Calculated properties

Compound	Symmetry	Case	Method	Remark	Result
Ba$_2$IrLuO$_6$	No. 225	-	r2SCAN	-	density of states within about 0.4 eV of the Fermi level 0.297 states/eV per atom; spin polarisation near the Fermi level -90.06 %; largest spin moment on one atom 0.961 μB
CuMg$_2$Y$_2$	No. 15	neutral Cu antisite on the Y site (CuY), 30-atom simulation cell	SG4	-	density of states within about 0.4 eV of the Fermi level 0.848 states/eV per atom
Ge$_2$Sn	No. 141	Al-for-Sn substitution (AlSn), on 1 of 10 sublattice sites	LDA	-	density of states within about 0.4 eV of the Fermi level 0.150 states/eV per atom
ordered Ba$_{0.75}$Sr$_{0.25}$Mg	No. 123	-	r2SCAN	-	density of states within about 0.4 eV of the Fermi level 0.929 states/eV per atom
Ge$_3$Si$_4$Sn$_7$	No. 1	neutral Ge monovacancy (VGe) (site 1 of 3), 42-atom simulation cell	r2SCAN	doubtful: a label or description may not fit the structure that was computed	density of states within about 0.4 eV of the Fermi level 0.188 states/eV per atom
HfNbZn$_8$Zr$_2$	No. 8	neutral Zr monovacancy (VZr) (next to 1 Hf, 12 Zn and 3 Zr), 36-atom simulation cell	HSE06	-	density of states within about 0.4 eV of the Fermi level 0.605 states/eV per atom
Ag$_3$Al$_2$La	No. 191	Si-for-Al substitution (SiAl), on 1 of 12 sublattice sites	HSE12	-	density of states within about 0.4 eV of the Fermi level 0.422 states/eV per atom
CGaNb$_2$	No. 160	neutral Ga monovacancy (VGa), 28-atom simulation cell	PBEsol	-	density of states within about 0.4 eV of the Fermi level 0.448 states/eV per atom
Ag$_2$Au$_5$Zn$_5$	No. 12	neutral Au monovacancy (VAu) (next to 2 Ag, 3 Au and 7 Zn), 36-atom simulation cell	r2SCAN	-	density of states within about 0.4 eV of the Fermi level 0.273 states/eV per atom
Ge$_2$HfTa$_2$Ti	No. 107	Pb-for-Ta substitution (PbTa), on 1 of 10 sublattice sites	r2SCAN+SOC	-	density of states within about 0.4 eV of the Fermi level 0.477 states/eV per atom
AgAl$_6$Cu$_2$Ni	No. 156	Fe-for-Ni substitution (FeNi), on 1 of 4 sublattice sites	PBEsol	-	density of states within about 0.4 eV of the Fermi level 0.239 states/eV per atom
Ti2TaSn	P42/mmc	neutral Ti-on-Ta antisite, 32-atom cell	OFR2	-	density of states within about 0.4 eV of the Fermi level 1.383 states/eV per atom
C$_3$Ge$_6$Si$_5$	No. 8	-	LDA	-	density of states within about 0.4 eV of the Fermi level 0.068 states/eV per atom
Fe2PtNi5	Cmmm	-	PBEsol	-	density of states within about 0.4 eV of the Fermi level 0.911 states/eV per atom; spin polarisation near the Fermi level -57.79 %; largest spin moment on one atom 2.897 μB
La6AuGa	C2/m	-	mBEEF	-	density of states within about 0.4 eV of the Fermi level 0.975 states/eV per atom
CW$_2$	No. 162	Pb-for-W substitution (PbW), on 1 of 18 sublattice sites	r2SCAN+SOC	-	density of states within about 0.4 eV of the Fermi level 0.475 states/eV per atom